First-principles data

PET-MAD-S 1.6 (machine-learned potential) predicts that ordered Ge₀.₅Sn₂.₅C [R3m] has an E_form of 0.59 eV atom⁻¹.
LDA gives PbSnTe₃ [R3m] (remark: doubtful: it includes the strain energy of another functional's geometry) an E_form of -0.17 eV atom⁻¹.
MACE-MPA-0 (machine-learned potential) gives Pb₃ZrTi₂O₉ [Cmm2] an E_form of -2.51 eV atom⁻¹.
r2SCAN predicts that CsCl-type YZn (under 4 GPa) has a near-Fermi-level density of states (DOS, window half-width ≈ 0.2 eV) of 0.924 states/eV per atom and an average band velocity magnitude at EF of 3.657 10⁵ m/s.
vdW-DF-cx gives Fe₂PtNi [Pmmm] a total magnetic moment per atom of 1.62 μB per atom.
PBEsol predicts that Fe2Ga [Cmmm] has a cell parameter a of 4.043 Å, a b of 7.007 Å, a unit-cell parameter c of 2.505 Å, a ρ of 8.489 g cm⁻³ and a ⟨dNN⟩ of 2.389 Å.
WC gives MoTiN₂ [P4/mmm] (in the unit cell of ZrTiN₂) a near-Fermi-level density of states (DOS, window half-width ≈ 0.2 eV) of 0.706 states/eV per atom and an average band velocity magnitude at EF of 4.756 10⁵ m/s.
PBEsol gives PbV5Ge6 [P3m1] (remark: doubtful: the cell's symmetry or starting geometry may have kept it from a lower structure) a total magnetic moment per atom of 0.29 μB per atom.
MACE-MPA-0+D3(BJ) (machine-learned potential) gives ordered WS₁.₅Te₀.₅ [Imm2] (+2.4% (010) biaxial strain) a volume per atom of 20.2 A^3/atom.
PBEsol predicts that InGaBP3 [P3m1] has an E_form of -0.02 eV atom⁻¹.
PBEsol predicts that SiO2 [Fddd] (+2.4% uniaxial strain along [001]) has an effective mass of electrons of 0.52 m0. In the lab, SiO2 (amorphous) shows an electron mass of 0.5 m_e (film, tunnelling effective mass, thermally grown thin oxide, Fowler-Nordheim tunnelling).
PBE gives Na₂LiClBr₂ [P3m1] (-1% (0001) biaxial strain) an E_strained − E_unstrained of 0.700 meV atom⁻¹ and a mean in-plane normal stress in the tension-positive convention of -0.442 GPa.